Simulation summary

1. Y₂IrGe₂ (space group C2/m), neutral V_Y: DFT (r2SCAN) total magnetic moment change ΔM upon vacancy formation 0.00 Bohr magnetons
2. Na6Si2Se7 (space group C2/c): DFT (r2SCAN) ΔHf -1.10 eV per atom
3. CsSmZnTe₃ (space group Cmcm): hybrid DFT (HSE06) (remark: 4f levels left out) calculated lowest direct bandgap 2.13 eV, calculated electronic band gap Eg with SOC included 1.89 eV
4. ScNiCu₂ (space group I4/mmm): DFT (r2SCAN) net magnetic moment μ 0.00 μB/atom
5. vacancy-ordered double perovskite caesium zirconium chloride: r2SCAN+rVV10 net magnetic moment μ 0.00 μB/atom
6. NdPtAl3 (space group I4mm): DFT (r2SCAN) ΔHf -0.92 eV per atom
7. SnGeS3 (space group P21/c), neutral S vacancy: HSE06+D3 total magnetic moment change ΔM upon vacancy formation 0.00 Bohr magnetons
8. PrAuSb₂ (space group P4/nmm): hybrid DFT (HSE06) (remark: 4f levels left out) calculated VBM–CBM gap 0.00 eV